PET-OMat-S (machine-learned potential) gives the (11-20) surface of PbSiGe2 (P3m1) (8.3 Å film) a γ_surf of 0.51 J m-2.
DFT (r2SCAN) gives the (11-20) surface of In4GaAs2Sb3 (R3m) (8.9 Å film) (remark: doubtful: it includes the strain energy of another functional's geometry) a γ_surf of 0.45 J m-2.
DFT (PBE) gives a (010)-oriented surface of Si2C (C2221, no. 20) (3.7 Å film) a γ_surf of 0.94 J m-2.
DFT (PBE) predicts that a (100)-oriented surface of PtNiGeSi (Pmn21, no. 31) (3.6 Å film) has a γ_surf of 1.09 J m-2.